DFT results

| compound | system | functional | remark | result |
|---|---|---|---|---|
| Pt(111), with a quarter layer of O in fcc hollows (2×2) | reaction Ru(dmbd)(CO)3 → Ru(dmbd)(CO)2* + CO* (dissociative adsorption; dmbd = 2,3-dimethylbutadiene), 1.07 nm² slab cell | RPBE//r2SCAN+rVV10 | r2SCAN+rVV10 missed its lab check on barriers; a barrierless path may exist | activation barrier (from the adsorbed state) 0.29 eV; transition-state energy (relative to the separated reactants) 1.20 eV; reverse barrier 0.49 eV; overall barrier (largest rise from any state to a later one) 1.20 eV |
| a-TiO$_2$ with an OH site density of 4.1 sites/nm² | reaction Hf(OiPr)4 → Hf(OiPr)3* + OiPr* (Hf(OiPr)4 = tetraisopropoxohafnium), lateral cell area: 1.46 nm² | optB88-vdW//r2SCAN+rVV10 | r2SCAN+rVV10 missed its lab check on barriers; a lower path may exist; one patch of a glass that a learned potential made | activation barrier (from the adsorbed state) 0.73 eV; transition-state energy (relative to the separated reactants) -2.28 eV |
| amorphous Si$_{28}$B$_6$P$_4$O$_{75}$ (BPSG, 3 B : 2 P : 14 Si) | reaction P=O + NH3 → P(NH2)-OH of one molecule with one P=O bond, mean value for 3 representative bonds | r2SCAN on r2SCAN+rVV10 geometries | barely checked against measurements; the glass is a bond-switching model; probably about 0.2 eV too low, to judge by coupled cluster on molecules; at some sites it includes the molecule's move from another atom, where it may react more easily | activation barrier (from the molecule's lowest state beside the bond) 1.45 eV |
| clean TiN(100) surface | reaction Mo(PhEt)2 → Mo(PhEt)* + PhEt* (Mo(PhEt)2 = bis(ethylbenzene)molybdenum) at a full inhibitor layer of acetylacetone (enol) (bound by Hacac → C5H7O2* + ½ H2; 3.4 per nm²), less one molecule per cell,, lateral cell area: 1.78 nm² | optB88-vdW//r2SCAN+rVV10 | not checked against measurements; from a constrained structure, not a true saddle; its electronic state is in doubt | activation barrier (from the adsorbed state) 5.49 eV |
| H-terminated Si$_{0.5}$Ge$_{0.5}$(100)-(2×1) surface with one H per dimer atom | etch step (*Ge)2Ge(OH)2 + H2O(g) + H2O(g) → (*Ge)Ge(OH)3 + *GeH + H2O(g) (H2O breaking the Ge-Ge back bond, with a second H2O as the proton's relay; once the site has reacted with 1 H2O), lateral cell area of 1.22 nm² | RPBE//r2SCAN+rVV10 | r2SCAN+rVV10 missed its lab check on barriers; a lower path may exist; one random arrangement of the alloy | activation barrier (from the adsorbed state) 2.30 eV; transition-state energy (relative to the separated reactants) 1.90 eV; reverse barrier (from the adsorbed products) 1.29 eV |
| bare W(110) surface | reaction MoCl5 → MoCl5* (between the inhibitors) at a full inhibitor layer of 1-hexene (bound by BuCHCH2 → C6H11* + ½ H2; 3.4 per nm²), lateral cell area: 1.48 nm² | r2SCAN+rVV10 | not checked against measurements; the adsorbed precursor is ionized, so this holds only at about one per cell; the inhibitors move aside, over an unknown barrier; the top may be a constrained point on the way into the layer | activation barrier (from the adsorbed state) 0.71 eV |
| Si(110) surface with its remaining dangling bonds terminated by H | reaction SiH3Cl(g) → SiH3* + Cl* (dissociative adsorption) at two bonded surface atoms (bare Si and bare Si), 1.25 nm² slab cell | RPBE//r2SCAN+rVV10 | r2SCAN+rVV10 missed its lab check on barriers | activation barrier (from the adsorbed state) 0.16 eV; transition-state energy (relative to the separated reactants) 0.37 eV; reverse barrier 1.89 eV; overall barrier (largest rise from any state to a later one) 0.37 eV |
| hydroxylated α-quartz SiO$_2$(0001) with 9.7 geminal silanols per nm² | etch step (*O)2SiF(OH) + HF(g) + HF(g) → (*O)SiF2(OH) + *OH + HF(g) (HF breaking the Si-O back bond, with a second HF as the proton's relay), lateral cell area of 1.44 nm² | r2SCAN+rVV10 | this method missed its lab check on barriers; a higher saddle may lie on the way; the saddle may be that of another motion | activation barrier (from the adsorbed state) 1.61 eV; transition-state energy (relative to the separated reactants) 0.43 eV; reverse barrier (from the adsorbed products) 1.12 eV; overall barrier (largest rise from any state to a later one, desorption included) 1.61 eV |
| amorphous HfO2 with 6.7 OH per nm² | reaction C2H5O* + H2 → EtOH + H* at a full inhibitor layer of ethanol (bound by EtOH + OH* → C2H5O* + H2O; 5.9 per nm²), 1.19 nm² cell | ωB97M-V//r2SCAN+rVV10 | r2SCAN+rVV10 missed its lab check on layers' densities and losses; one patch of a glass that a learned potential made; the reference surface relaxed to a lower form | activation barrier (from the adsorbed state) 1.30 eV; transition-state energy (relative to the separated reactants) 1.11 eV; reaction energy (from the separated reactants to the adsorbed products) 0.86 eV; reaction energy (from the separated reactants to the separated products) 1.58 eV; desorption energy of the gaseous product 0.72 eV |
| otherwise H-covered Si(001)-2×1, with one As atom just under the site | reaction Si2H6(g) → SiH3* + SiH3* (dissociative adsorption) at the two atoms of one dimer (bare Si and bare Si), 2.36 nm² cell | r2SCAN+rVV10 | this method missed its lab check on barriers; a lower path may exist | activation barrier (from the adsorbed state) 1.32 eV; transition-state energy (relative to the separated reactants) 0.90 eV; reverse barrier 2.65 eV; overall barrier (largest rise from any state to a later one) 1.32 eV |
| Cu$_2$O(100) slab with 5.6 bridge-bonded OH per nm² (native Cu oxide model) | reaction O-H* + Ti(NMe2)4 → O-Ti(NMe2)3* + HNMe2 (Ti(NMe2)4 = tetrakis(dimethylamido)titanium), lateral cell area: 1.43 nm² | rev-vdW-DF2//r2SCAN+rVV10 | r2SCAN+rVV10 missed its lab check on barriers | activation barrier (from the adsorbed state) 0.25 eV; transition-state energy (relative to the separated reactants) -0.65 eV |
| a-SiCN:H with 39 at.% H (modeled as Si$_{36}$N$_{22}$C$_{28}$H$_{54}$) | reaction Si-N + HCl → Si-Cl + H-N of one molecule with one Si-N bond, mean value for 3 representative bonds | r2SCAN+rVV10 | barely checked against measurements; the glass is a bond-switching model; probably about 0.2 eV too low, to judge by coupled cluster on molecules; many such bonds gave no path; at some sites a higher saddle may lie on the way; at some sites the molecule is no longer intact at the start | activation barrier (from the molecule's lowest state beside the bond) 1.04 eV |
| fluorinated α-Al$_2$O$_3$(0001) with 15.3 F/nm² | ligand transfer F* + HBr → Br* + HF, which hands Br to a top Al atom (originally bonded to 3 O and 3 F), lateral cell area of 1.37 nm² | RPBE//r2SCAN+rVV10 | r2SCAN+rVV10 missed its lab check on barriers; a lower path may exist | activation barrier (from the adsorbed state) 3.73 eV; transition-state energy (relative to the separated reactants) 3.80 eV; reverse barrier (from an intermediate) 2.14 eV; overall barrier (largest rise from any state to a later one, desorption included) 3.80 eV |
| a-Si$_3$N$_4$ with 4.3 NH$_2$/nm² and 4.3 NH/nm² | reaction OctSH → C8H17S* + H* (by S-H scission, opening one of the surface's Si-N bonds; OctSH = 1-octanethiol), lateral cell area: 2.33 nm² | HSE06-D3(BJ)//r2SCAN+rVV10 | r2SCAN+rVV10 missed its lab check on barriers; its edge-sharing tetrahedra may be unusually reactive; one patch of a glass that a learned potential made; the slab has a lower form | activation barrier (from the adsorbed state) 1.03 eV; transition-state energy (relative to the separated reactants) -0.17 eV |
| amorphous InGaZnO$_4$ surface bearing 6.9 OH groups per nm² | reaction O-H* + ZnEt2 → O-ZnEt* + C2H6 (first ligand exchange), 1.16 nm² slab cell | ωB97M-V//r2SCAN+rVV10 | r2SCAN+rVV10 missed its lab check on barriers; one patch of a glass that a learned potential made | activation barrier (from the adsorbed state) 0.71 eV; transition-state energy (relative to the separated reactants) -0.57 eV; reverse barrier (from the adsorbed products) 1.25 eV; overall barrier (largest rise from any state to a later one, desorption included) 0.71 eV |
| bare Cu(111) surface | reaction SiMe3(NHSiMe3) → SiMe3* + NHSiMe3* (SiMe3(NHSiMe3) = hexamethyldisilazane), lateral cell area: 0.88 nm² | rev-vdW-DF2//r2SCAN+rVV10 | r2SCAN+rVV10 missed its lab check on barriers; crowded by its periodic images | activation barrier (from the adsorbed state) 1.68 eV; transition-state energy (relative to the separated reactants) 1.05 eV |
| vitreous MgAl$_2$O$_4$ | reaction Al-O + H2O → Al-OH + H-O of one molecule with one Al-O bond, at the bond with the lowest TS energy found | PBE0-D3(BJ) on r2SCAN+rVV10 geometries | barely checked against measurements; a learned potential made the glass; probably about 0.2 eV too low, to judge by coupled cluster on molecules; the search is unsure in glasses with a metal; the molecule may have easier ways to react; includes the molecule's move from another atom, where it may react more easily | activation barrier (from the molecule's lowest state beside the bond) 0.53 eV |
| bare Ru(0001) surface | reaction Hf(OiPr)4 → Hf(OiPr)3* + OiPr* (Hf(OiPr)4 = tetraisopropoxohafnium), lateral cell area: 1.57 nm² | rev-vdW-DF2//r2SCAN+rVV10 | r2SCAN+rVV10 missed its lab check on barriers; the saddle may be that of another motion | activation barrier (from the adsorbed state) 0.53 eV; transition-state energy (relative to the separated reactants) -2.18 eV |
| GaN(0001), with OH on three in four of the top Ga atoms and H2O on the rest | etch step *Ga + *OH + HCl(g) → *Ga-Cl + H2O(g) (HCl turning OH into H2O), 1.05 nm² cell | HSE06-D3(BJ)//r2SCAN+rVV10 | not checked against measurements; a higher saddle may lie on the way; other bonds change too; the polar slab has an unscreened field; the saddle covers only a later part of the step; the saddle may be that of another motion; the surface is metastable, as it has a lower form | activation barrier (from the start of the path) 0.09 eV; transition-state energy (relative to the separated reactants) -0.57 eV |
| Ge(100)-(2×1):Cl with one Cl on each dimer atom | etch step (*Ge)2GeCl2 → the surface without it + GeCl2(g) (GeCl2 leaving; once the site has reacted with 1 HCl), lateral cell area of 1.28 nm² | HSE06-D3(BJ)//r2SCAN+rVV10 | r2SCAN+rVV10 missed its lab check on barriers; a lower path may exist; includes the strain of a crowded layer | activation barrier 1.59 eV; reverse barrier (from an intermediate) 0.73 eV; overall barrier (largest rise from any state to a later one, desorption included) 2.12 eV |
| 4H-SiC(0001), with one H on each top Si atom | etch step (*C)3SiH + HF(g) → (*C)3SiF + H2(g) (HF replacing H), 0.98 nm² cell | HSE06-D3(BJ)//r2SCAN+rVV10 | r2SCAN+rVV10 missed its lab check on barriers; on the hexagonally stacked one of this polytype's two terraces | activation barrier (from the adsorbed state) 1.62 eV; transition-state energy (relative to the separated reactants) 1.50 eV; reverse barrier (from the adsorbed products) 2.73 eV |
| pristine AlN(10-10) | etch step CH3Cl(g) → CH3 (on 1 Al and 1 N) + Cl (on 1 Al) (CH3Cl breaking its C-Cl bond), periodic slab with a lateral area of 0.93 nm² | HSE06-D3(BJ)//r2SCAN+rVV10 | not checked against measurements | activation barrier (from the adsorbed state) 1.38 eV; transition-state energy (relative to the separated reactants) 0.35 eV; reverse barrier 3.21 eV |